Computed values

MgSnO3 (space group R32) | r2SCAN | atomic volume 11 Å³ per atom
intermetallic MgGdSn (space group #62) | PBE+U | heat of formation -0.6 eV per atom
CRe₂SiY (space group #63) | PBE | electronic density of states near the Fermi level (within about 0.2 eV) 0.428 states/eV per atom
ordered NiGe₀.₂₅Si₀.₇₅ (space group #146) | MACE-MPA-0 (machine-learned potential) | modulus of rigidity (Hill average) 55.22 GPa | polycrystalline Young's modulus (Hill) 149.8 GPa | C11 264.8 GPa | C12 131.6 GPa | C13 137.2 GPa | C33 230.2 GPa
BeTe (space group F-43m) | LDA | calculated direct gap E_g,dir 3.569 eV [expt.: smallest direct gap = 4.1 eV (zinc blende, 300 K, optical reflection)]
AlAs₂In₄N₃ (space group #160) | revPBE | heat of formation 0.0 eV per atom
CaHf₂W₂S₆ (calcium hafnium tungsten sulfide) (space group #123), 15 GPa | PW91 | electronic density of states near the Fermi level (within about 0.4 eV) 0.403 states/eV per atom
chalcopyrite silver indium selenide (space group #122) | PBE | modulus of rigidity (Hill average) 13.97 GPa | polycrystalline Young's modulus (Hill) 37.96 GPa | C11 55.95 GPa | C12 39.13 GPa | C13 39.27 GPa | C33 54.91 GPa
IrGe (iridium germanide) (space group #62), +0.5% (001) biaxial strain | r2SCAN | electronic density of states near the Fermi level (within about 0.2 eV) 0.515 states/eV per atom | E(ε) − E(0) 0.618 meV atom⁻¹ | mean in-plane stress σ_∥ (positive = tensile) 1.493 GPa
ordered W₀.₅Mo₀.₅O₂ (space group #187) | PBE+D3(BJ) | heat of formation -1.9 eV per atom
CGa₂S (space group #160), uniaxially strained by -2% along [0001] | r²SCAN+D3(BJ) | calculated direct gap E_g,dir 1.753 eV
8H-SiC (space group P63mc) | HSE06@PBE | calculated direct gap E_g,dir 3.906 eV [expt.: SiC (cubic, F-43m): smallest direct gap = 6.0 eV (300 K)]
GaAs (space group I4mm), at 1.5 GPa | rVV10 | calculated density 5.654 g/cm³ | average nearest-neighbor distance ⟨d_NN⟩ 2.515 Å | average of the 3 shortest interatomic distances from the As site 2.614 Å [expt.: GaAs (F-43m) at ambient pressure: density = 5.31 g/cm³ (crystalline)]
intermetallic Ag₃AuCu₂Sn₂ (space group #38), -1.5% (001) biaxial strain | PBE (remark: doubtful) | E(ε) − E(0) 1.707 meV atom⁻¹
ordered ZnSe₀.₄Te₀.₆ (space group #160) | PBE | heat of formation -0.5 eV per atom
Mg₂BiCl (magnesium bismuth chloride) (space group #160) | MACE-MPA-0 (machine-learned potential) (remark: without LO-TO splitting) | highest-frequency Γ mode without LO–TO splitting 249 cm-1
CaCu5-type Co₅La, +0.8% (112̄0) biaxial strain | PET-OMat-S (machine-learned potential) | E(ε) − E(0) 0.266 meV atom⁻¹ | mean in-plane stress σ_∥ (positive = tensile) 0.171 GPa
CdZn4O5 (space group Cm), +0.8% biaxial strain in the (001) plane | PBEsol (remark: doubtful: the gap is so narrow that the bands may be inverted) | electron effective mass m* 0.06 m_e
ordered W₀.₇₅Mo₀.₂₅O₃ (space group #99), 4 GPa | PBEsol (remark: doubtful) | electron effective mass m* 0.22 m_e
BeSeTeZn (space group #156) | PBEsol | atomic volume 22 Å³ per atom
SrAgNiF₆ (strontium silver nickel fluoride) (space group #163) | r2SCAN | calculated lowest unoccupied minus highest occupied band energy on the Brillouin-zone sampling grid (can exceed the band gap, 0 if smaller than 0.1 eV) 0.00 eV
BiScAl2O6 (space group I-42m) | r2SCAN | lowest ω_opt(Γ) (< 0 if imaginary) -225.0 cm-1
Cd₅SSe₆Zn₂ (space group #160) | PBE | directionally averaged hole effective mass (harmonic mean) 0.259 m_e
δ-AuSn (space group P63/mmc), -1% uniaxial strain along [11-20] | WC | electronic density of states near the Fermi level (within about 0.2 eV) 0.323 states/eV per atom | average Fermi velocity 11.59 10⁵ m/s